| Compound | Symmetry | Case | Theory | Remark | Electron work function [eV] |
|---|---|---|---|---|---|
| MgRuNiAl | F-43m | (110) surface, 4.2 Å film | r²SCAN | - | 3.98 |
| Sc4Te4Se (110) surface | C2/m | thickness t = 3.8 Å | r2SCAN+SOC | - | 4.02 |
| MgSc2Se (magnesium scandium selenide) | R-3m | (11-20) surface, thickness t = 7.2 Å | PBEsol | - | 3.25 |
| SnMoSe4 (tin molybdenum selenide) | Cm | 2D sheet, 4L | rVV10 | - | 5.49 |
| Ag-Al compound Ag4Al | I4/m | (110) surface, thickness t = 9.0 Å | PBEsol | - | 4.17 |
| Pt-Pd compound Pt5Pd3 | P4/mmm | (110) surface, thickness t = 5.9 Å | r²SCAN | - | 5.44 |
| Ca-Pd compound Ca2Pd3 | - | (110)-oriented film, approx. thickness 9 Å, Sr instead of the outermost Ca | r²SCAN | - | 3.11 |
| Zr3TiN4 (zirconium titanium nitride) | I4/mmm | (100) surface, thickness t = 4.5 Å | LDA | - | 2.91 |
| Ru-Cu-Al compound Ru3CuAl2 | P-3m1 | (11-20) surface, thickness t = 8.4 Å | PBEsol | - | 4.79 |
| PdAuCuSn2 | - | (11-20) film, about 9 Å thick (on the ordered crystal's own axes), with Bi for the outermost Sn | HSEsol | doubtful | 4.46 |
| GdAu2Si2 (gadolinium gold silicide) | I4/mmm | (100) surface, thickness t = 8.5 Å | PBEsol | - | 4.30 |
| Nb2Co3Ge | P63/mmc | (10-10) surface, 4.2 Å film | r²SCAN | - | 4.02 |
| Pt-Cu compound PtCu4 | - | (001)-oriented film, with a thickness of about 7 Å | HSEsol | - | 4.76 |
| LaNiAu2 | Cmcm | (001) surface, 7.5 Å film | PBEsol | - | 4.33 |
| Pt-Sn compound Pt2Sn | I4/mmm | (100) surface, thickness t = 9.8 Å | r²SCAN | - | 4.85 |
| AmOBr | - | Y substituting for Am in a sheet, 25% Y | PBEsol | doubtful | 5.24 |
| Sr-La-Ag compound SrLa5Ag6 | Cmmm | (100) surface, thickness t = 8.0 Å | PBEsol | - | 2.95 |
| Zr2Pt2Ga | C2/c | (100) surface, 8.8 Å film | r²SCAN | - | 3.92 |
| Sr-La compound SrLa2 | P-3m1 | (10-11) surface, thickness t = 15.5 Å | HSE06 | - | 2.64 |
| Y-Ir-Ag compound Y4IrAg3 | P4/mmm | (110) surface, thickness t = 12.4 Å | PBEsol | - | 3.42 |
| Cr-Pd-Au compound CrPd2Au6 | C2/m | (010) surface, thickness t = 6.0 Å | HSE06 | not the ground state | 4.89 |
| CaPdAgSi2 (calcium palladium silver silicide) | I-4m2 | (100) surface, thickness t = 10.5 Å | rMS-RPBEl | - | 3.92 |
| Hf-Ni-Zn-Ga compound Hf2Ni4ZnGa | - | (10-10)-oriented film, approx. thickness 10 Å, Co instead of the outermost Ni | PBEsol | - | 4.07 |
| Ta-Pd-Cu compound TaPd2Cu | P4/mmm | (110) surface, thickness t = 6.0 Å | PBEsol | - | 4.70 |